DFT results

| Formula | Symmetry | Case | Method | Result |
|---|---|---|---|---|
| Hg5O14S4 | C2 | - | HSE06 | computed energy gap 3.40 eV |
| O2PbPt | Imma | - | r2SCAN | formation energy -0.91 eV per atom |
| Sr3In2O6 | I4/mmm | - | HSE06 | computed energy gap 2.26 eV |
| As3S4Si3W2 | P-3 | - | HSE06 | computed energy gap 1.35 eV |
| As2Mg2Se3Te2 | P-3m1 | temperature: 600, bands: hse06, carriers: electrons, doping: 19 | AMSET without the carriers' screening of phonons (r2SCAN's bands fitted to HSE06's, with spin-orbit coupling) | AMSET-calculated electron mobility μ_e at 600 K 49 cm2/V·s; AMSET electron mobility along the second-best axis at 600 K 66 cm2/V·s; Fröhlich scattering fraction for electrons in the impurity-free crystal at 600 K 96 %; polar optical phonon scattering rate of electrons in the pure crystal at 600 K 111.7 per ps; electron drift mobility μ computed using AMSET at a carrier density of 10¹⁹ cm⁻³ and 600 K 43 cm2/V·s; σ (AMSET, n_e = 10¹⁹ cm⁻³, T = 600 K) 68 S/cm |
| As2Ca2Hg | Cmc21 | - | r2SCAN | formation energy -1.02 eV per atom |
| NiSc4N4H | I4/mmm | - | r2SCAN | mass per unit volume 4.62 g cm⁻³; E_compound − E_competing phases 90 meV atom⁻¹; E_coh per atom 5.88 eV per atom; N(E_F) 0.04 per eV per atom |
| AgCu3Na2O6 | P-1 | - | r2SCAN+U | atomic volume 11.2 Å^3/atom |
| S2Sc4Se3 | C2/m | - | r2SCAN+rVV10 | atomic volume 20.9 Å^3/atom |
| BeW3O7 | P63 | (10-10) surface | r2SCAN | γ_surf 1.81 J/m² |
| Ag2Zr(11-22) | P6/mmm | - | r2SCAN | vacuum work function 3.96 eV |
| Mg2Cu3Zn | P63/mmc | - | r2SCAN | compression modulus 98 GPa |
| AuHPd | P4/mmm | - | r2SCAN | formation energy -0.01 eV per atom |
| Dy7F9S6 | C2/m | spin-restricted | r2SCAN+rVV10 | atomic volume 14.9 Å^3/atom |
| CaMgO4Sn | P21/c | wavelength: 193, thickness: 2000, diameter: 80, bias: 5, gap: HSE06, bands: semilocal | AMSET (on r2SCAN's bands) | electron mobility (μ_e) in the PD 110.1 cm2/V·s; μ_h (photodiode) 2.3 cm2/V·s |
| BaOSeZn | R3m | - | rev-vdW-DF2 | atomic volume 23.3 Å^3/atom |
| MoNbSi | Fmmm | - | PBEsol | mass per unit volume 7.98 g cm⁻³; E_compound − E_competing phases 120 meV atom⁻¹; N(E_F) 0.82 per eV per atom |
| MoScTc3Zr | R3m | - | r2SCAN | shear elastic modulus 38 GPa; Young's modulus 106 GPa |
| GePbTe2 | Pm | - | r2SCAN+rVV10 | formation energy -0.22 eV per atom |
| La2MgO4(211) | Pbcm | - | r2SCAN | γ_surf 1.05 J/m² |
| F6HfMg | Fm-3m | - | HSE06 | maximum directional lattice thermal conductivity κ_lat at T = 300 K (BTE with HSE06 force constants) 3.75 W m⁻¹ K⁻¹ |
| nickel pyrovanadate (Ni2V2O7) | C2/m | - | r2SCAN+U | net magnetization 0.00 μB per atom |
| Sc2YZr | R-3m | spin-orbit: if heavy | linear response in r2SCAN | EPC constant λ (r2SCAN, SOC-corrected where applicable) 1.03 |
| BKMgO3 | P213 | - | r2SCAN+rVV10 | formation energy -2.67 eV per atom |